formula, case, functional, remark, result
"SiO2(101) (α-cristobalite, single SiOH: 4.9 nm⁻²)", "O atom (in C7H11HfO2; bonded to H and Hf; accepting an H bond from O, donating an H bond to O) of the adsorbed product of the step O-Hf(MeCp)2(OMe)* + H2O → O-Hf(MeCp)(OH)(OMe)* + MeCpH (earlier: Hf(MeCp)2Me(OMe) binds at O-H and loses Me as CH4), adsorbed at an areal density of 0.61/nm²", r2SCAN ΔSCF on r2SCAN+rVV10 geometries, "its lab check passed, but had no case like this; the product may have lower forms", "core-level O 1s binding energy (from the vacuum level of the adsorbate-free surface, calibrated to one measured line) 537.28 eV; core-level O 1s binding-energy shift (relative to the substrate's own line) -0.69 eV; initial-state part of the O 1s shift (relative to the substrate's own line) -0.34 eV; final-state (screening) part of the O 1s shift (relative to the substrate's own line) -0.35 eV"
"hydroxylated monoclinic HfO2(-111), with 2.3 terminal OH and 2.3 bridging OH per nm²", "surface O atom (bonded to 3 Hf, and to Hf of the adsorbate; 1.2 Å below the adsorbate-free surface's top heavy atom) beside the adsorbed product of the step O-Hf(C5H5)(NMe2)2* + O3 → O-Hf(NMe2)2(C5H5O3)* (earlier: HfCp(NMe2)3 binds at O-H and loses NMe2 as HNMe2), coverage 0.76 per nm²", r2SCAN ΔSCF on r2SCAN+rVV10 geometries, "its lab check passed, but had no case like this; the product may have lower forms", "core-level O 1s binding energy (from the vacuum level of the adsorbate-free surface, calibrated to one measured line) 535.22 eV; core-level O 1s binding-energy shift (relative to the substrate's own line) 0.02 eV; initial-state part of the O 1s shift (relative to the substrate's own line) 0.03 eV; final-state (screening) part of the O 1s shift (relative to the substrate's own line) -0.01 eV"
clean α-Al2O3(0001), "surface O atom (bonded to 3 Al, and to Mg of the adsorbate; 0.1 Å below the adsorbate-free surface's top heavy atom; one of 3 alike) beside intact adsorbed MgCp2, adsorbed at an areal density of 0.73/nm²", HSE06 ΔSCF on r2SCAN+rVV10 geometries, "its lab check passed, but had no case like this; partly dissociated, with a bond stretched by over 18%", "core-level O 1s binding energy (from the vacuum level of the adsorbate-free surface, calibrated to one measured line) 535.48 eV; core-level O 1s binding-energy shift (relative to the substrate's own line) 0.25 eV"
clean (110)-oriented NiAl surface, "O atom (bonded to 2 Al and Ni of the surface; one of 2 alike) of reacted O2 (split into 2 × O (on Al and Ni)), adsorbed at an areal density of 1.08/nm²", PBEsol ΔSCF on r2SCAN+rVV10 geometries, "its lab check passed, but had no case like this; other products may be lower", "core-level O 1s binding energy (from the Fermi level, calibrated to one measured line) 529.93 eV"
"Mo(110), with half a layer of O in threefold hollows (2×1)", "O atom (in CH3O3S; bonded to S, and to Mo of the surface) of reacted MeSO3H (split into CH3O3S (on Mo) and H (on O)), coverage 0.89 per nm²", PBEsol ΔSCF on r2SCAN+rVV10 geometries, "its lab check passed, but had no case like this; other products may be lower", "core-level O 1s binding energy (from the Fermi level, calibrated to one measured line) 532.48 eV"
Ru(0001)-(1×1)-H with H in all fcc hollows, "O atom (in CH3O; bonded to C, and to 3 Ru of the surface) of reacted HCHO (turned into CH3O (with H from the slab, on Ru)), adsorbed at an areal density of 0.99/nm²", RPBE ΔSCF on r2SCAN+rVV10 geometries, other products may be lower, "core-level O 1s binding energy (from the Fermi level, calibrated to one measured line) 531.43 eV"
amorphous HfO2 capacitor with TiN(001) electrodes and 5.2 excess O atoms per nm², O atom (bonded to 1 Ti at 1.73 Å and 1 Hf at 2.22 Å with an angle of 134°; 2.1 Å into the amorphous HfO2 from the electrode's outer plane) in a stack, LAK ΔSCF on r2SCAN geometries, "atoms' shifts narrowly missed their lab check; one small model of the interface; the stack has a lower, rebuilt form; the oxide's binding energies are probably too high", "core-level O 1s binding energy (from the Fermi level, calibrated to one measured line) 529.43 eV"
clean (10-10)-oriented AlN surface, "O atom (in CHO2; bonded to C, and to Al of the surface; one of 2 alike) of reacted HCOOH (split into CHO2 (on Al) and H (on N)), adsorbed at an areal density of 1.08/nm²", HSE06 ΔSCF on r2SCAN+rVV10 geometries, "its lab check passed, but had no case like this; other products may be lower; less sure, as electrons probably drifted into a level that the hole pulls down", "core-level O 1s binding energy (from the vacuum level of the adsorbate-free surface, calibrated to one measured line) 538.09 eV"
hydroxylated monoclinic ZrO2 (-111) facet with 4.5 μ-OH groups per nm², "surface O atom (bonded to 3 Zr, and to Zr of the adsorbate; 1.0 Å below the adsorbate-free surface's top heavy atom) beside the adsorbed product of the step O-Zr(NEtMe)3* + H2O → O-Zr(NEtMe)2(OH)* + HNEtMe (earlier: Zr(NEtMe)4 binds at O-H and loses NEtMe as HNEtMe), adsorbed at an areal density of 0.75/nm²", r2SCAN ΔSCF on r2SCAN+rVV10 geometries, "its lab check passed, but had no case like this; the product may have lower forms", "core-level O 1s binding energy (from the vacuum level of the adsorbate-free surface, calibrated to one measured line) 534.56 eV; core-level O 1s binding-energy shift (relative to the substrate's own line) -0.10 eV; initial-state part of the O 1s shift (relative to the substrate's own line) -0.08 eV; final-state (screening) part of the O 1s shift (relative to the substrate's own line) -0.02 eV"
am-InGaZnO4 with a surface OH concentration of 6.9 per nm², "O atom (in MoO2; bonded to Mo; accepting an H bond from O; one of 2 alike) of the adsorbed product of the step O-H* + O-MoO2Cl* → (O)2MoO2* + HCl (earlier: MoO2Cl2 binds at O-H and loses Cl as HCl), adsorbed at an areal density of 0.86/nm²", HSE06 ΔSCF on r2SCAN+rVV10 geometries, "its lab check passed, but had no case like this; one small patch, and a learned potential made the glass; the surface is metastable, as it has a lower form; the product may have lower forms", "core-level O 1s binding energy (from the vacuum level of the adsorbate-free surface, calibrated to one measured line) 535.39 eV; core-level O 1s binding-energy shift (relative to the substrate's own line) 0.85 eV"